1. CsSmCdSe3 (space group Cmcm, no. 63): HSEsol E_f -1.56 eV/atom
2. LiNiPO4 (space group Pnma): PBE+U E_f -2.27 eV/atom